{"compound": "AlF2I adsorbed on NiAl(110) exposing both Al and Ni atoms", "method": "rev-vdW-DF2", "remark": "a bond is so stretched that an adsorbate may be little more than its pieces", "d(Al_ads–Ni_surf), shortest [Å]": 2.31, "nearest-neighbour distance from adsorbate Al to surface Al [Å]": 2.75, "d(F_ads–Al_surf), shortest [Å]": 1.96, "d(I_ads–Ni_surf), shortest [Å]": 2.67, "d(I_ads–Al_surf), shortest [Å]": 2.98, "d_max(Al-F) within the adsorbate [Å]": 1.79}